Computed values

When Kr (Im-3m) is calculated with rVV10, the total energy with respect to the face-centered cubic phase is 7.32 meV/atom. When xenon (Fmmm) is calculated with r2SCAN+rVV10, the total energy with respect to the face-centered cubic phase is 29.92 meV/atom.